First-principles data

[RPBE on r2SCAN geometries] tantalum(III) nitride (TaN) [No. 189], solute Mn atoms, rich limits from the elemental reference phases or the onset of spontaneous vacancy formation, neglecting secondary compound phases (remark: not checked against measurements; may not be converged with the cell's size; this route is in doubt): equilibrium activation energy of diffusion as an interstitial, from its most stable site (Ta-rich) = 6.29 eV, equilibrium activation energy of diffusion as an interstitial, from its most stable site (N-rich) = 8.26 eV
[DD-PBE0 on HSE06 geometries] baddeleyite-type hafnium(IV) oxide, niobium–indium defect pair (Nb(Hf)–In(Hf)), charge +1, spin 1/2, about C1 symmetry, nucleus: O with 3 Hf at 2.04 to 2.19 Å, 2.71 Å from the atom with the most spin: isotropic ¹⁷O hyperfine coupling a = -10.2 MHz, axial ¹⁷O hyperfine coupling b (A∥ = a + 2b) = -10.5 MHz, net spin on the atom (in its Voronoi cell) = 0.060 electrons
[r2SCAN+rVV10] Si-centred dangling bond with mixed Si₂Ge back-bonding in HfO₂/SiO₂/Si₀.₇₅Ge₀.₂₅(001) strained to Si, 0.4 Å into the Si0.75Ge0.25 from interface 1, the upper (001) face of Si0.75Ge0.25 against SiO2, total charge 0, reaction: Si-H + H2O → Si-OH + H2 (remark: one path at one site in one model; the products have a lower arrangement; not checked against measurements): energy of the final state relative to the neutral passivated site alone and H2O in the gas = -0.35 eV
[r2SCAN ΔSCF on r2SCAN+rVV10 geometries] bare β-Si3N4(0001), C atom (in C4H11NSi; bonded to 2 H and Si, and to Si of the surface) of reacted SiMe3(NMe2) (split into C4H11NSi (on N and Si), H (on N) and CH3 (on Si)), coverage 0.67 per nm² (remark: not checked against measurements; the surface is metastable, as it has a lower form; other products may be lower): core-level C 1s binding-energy shift (relative to C bonded to 3 H and Si in gaseous SiMe3(NMe2)) = -0.12 eV
[harmonic transition-state theory on rev-vdW-DF2] reaction Hf(N(CH3)2)4* → Hf(N(CH3)2)3* + N(CH3)2* on Si-terminated HfSi(210) (axes b < c < a) (remark: this method missed its lab check on barriers): log10 of the forward rate constant in s⁻¹ (200 °C) = 8.5, log10 of the forward rate constant in s⁻¹ (300 °C) = 9.3, log10 of the forward rate constant in s⁻¹ (400 °C) = 9.8, log10 of the backward rate constant in s⁻¹ (300 °C, per site at unit coverages) = 2.4, log10 of the reaction probability per collision from the gas (300 °C) = 0.0
[RPBE] OsSc₃C₄ [No. 71] (remark: not checked against measurements; the lattice has imaginary phonons at 295 K in one or more functionals): ballistic conductance per area (across the (001) plane) = 0.185 ×10¹⁵ S/m², ballistic conductance per area (across the (100) plane) = 0.300 ×10¹⁵ S/m², ballistic conductance per area (across the (010) plane) = 0.655 ×10¹⁵ S/m², ballistic conductance per area (across the (110) plane) = 0.468 ×10¹⁵ S/m², ballistic conductance per area (across the (101) plane) = 0.298 ×10¹⁵ S/m², ballistic conductance per area (across the (011) plane) = 0.621 ×10¹⁵ S/m²
[TASK on r2SCAN geometries] Ge (Fd-3m) substitutionally doped with 1.4×10²¹ cm⁻³ Be (3.12 at.%), neutral dopants in a periodic supercell, undoped r2SCAN lattice parameters, without SOC, CBM taken at L (remark: not checked against measurements): energy of the conduction valley at Γ relative to the band edge (undoped host) = -0.077 eV, change on doping in the energy of the conduction valley at Γ relative to the band edge = 0.106 eV, energy of the conduction valley at 0.81 of the way from Γ to X relative to the band edge (undoped host) = 0.439 eV, change on doping in the energy of the conduction valley at 0.81 of the way from Γ to X relative to the band edge = -0.064 eV
[HSE06] corundum (aluminum(III) oxide), calcium–carbon defect pair (Ca(Al)–C(O)), ground-state structure at each charge state q (remark: the pair may not be bound; the supercell may bias an open shell's anisotropy; not checked against measurements): slope of the formation energy with tensile biaxial strain in the (001) plane (charge -2, Fermi level at the valence band top) = -760 meV/%, slope of the formation energy with tensile strain under uniaxial stress along [100] (charge -2, Fermi level at the valence band top, minimum over orientations) = -279 meV/%, slope of the formation energy with tensile strain under uniaxial stress along [100] (charge -2, Fermi level at the valence band top, maximum over orientations) = -256 meV/%
[LAK on r2SCAN geometries] amorphous oxide with a metal composition of In:Ga:Zn = 3:2:1, O atom (neighbours Ga at 1.85 Å (which has 3 O), Ga at 1.92 Å (4 O), Zn at 2.48 Å (5 O), In at 2.49 Å (6 O); 2.53 Å from the defect) at an O vacancy with one H 3.4 Å away (charge 0; as H on metal; the missing O was bonded to 2 In and 2 Ga; the metals nearest to the vacant site are Ga at 1.9 Å, In at 2.0 Å, Zn at 2.2 Å, Ga at 2.9 Å and Zn at 3.7 Å) (remark: a learned potential made the glass; this form is never the stable one in HSE06): net s spin on the atom (in its PAW sphere) = 0.006 electrons, net p spin on the atom (in its PAW sphere) = 0.063 electrons
[r2SCAN+rVV10] clean (110) AlAs, reaction GeH4(g) → GeH3* + H* (dissociative adsorption; GeH3 goes to the Al atom and H to the As atom) at two bonded surface atoms (bare Al and bare As), 1.36 nm² supercell: change in the cell's outward dipole (at the transition state, from the surface before the step) = -0.01 e Å, change in the cell's outward dipole (with the products adsorbed, from the surface before the step) = -0.12 e Å
[PBEsol + non-self-consistent spin-orbit coupling on rescaled r2SCAN geometries] AlOs [No. 221], unsupported 1.82-nm-thick nanosheet with (111) faces, made, 21 atomic planes, both outermost planes Al, [12̄1] transport at 300 K (remark: not checked against measurements): ballistic conductance per width = 17.3 G₀/nm, ballistic conductance per cross-sectional area = 0.737 ×10¹⁵ S/m², ratio to the bulk's ballistic conductance per area = 0.591, ratio to the bulk's conductivity (at the same constant relaxation time) = 0.332
[r2SCAN+rVV10] low-cristobalite SiO₂(101) (single-silanol coverage: 4.9 nm⁻²), band of the O-H stretch of weakly hydrogen-bonded OH bonded to Si (one mode per cell) at the reacting site after the step O-SiMe3* + Sn(NMe2)4 → O-Sn(NMe2)3* + SiMe3(NMe2) (earlier: SiMe3(NMe2) binds at O-H and loses NMe2 as HNMe2), cell area 1.6 nm² (remark: such values missed their lab check in r2SCAN+rVV10; the product may have lower forms): harmonic wavenumber = 3702 cm-1, harmonic wavenumber with D in place of H = 2697 cm-1